HSE06 gives a neutral iridium-on-cobalt antisite (Ir_Co) (next to 4 Si) in iridium cobalt silicide (IrCo3Si2) in Pmc21 (supercell of 24 atoms) (remark: doubtful: the cells may be in different spin or electronic states, so their differences needn't come from the stated change) a density of electronic states g(E) within roughly 0.4 eV on either side of the Fermi level of 0.235 states/eV per atom, a near-E_F spin polarization of -19.33 %, a total spin magnetic moment of the cell of 11.75 μ_B and a maximum site-projected spin moment of 1.864 μ_B.